Computed values

According to HSE06 hybrid DFT, the Zn_Ge defect in ordered Ge0.25Si0.75 (#115) (atomically ordered alloy) has a nearest-neighbour distance dNN of Zn (neighbour: Si), charge 0 of 2.34 Å, a Zn off-site displacement, q = 0 of 0.09 Å, a nearest-neighbour distance dNN of Zn (neighbour: Si), charge -1 of 2.35 Å, a Zn off-site displacement, q = -1 of 0.04 Å, a nearest-neighbour distance dNN of Zn (neighbour: Si), charge -2 of 2.35 Å and a Zn off-site displacement, q = -2 of 0.01 Å.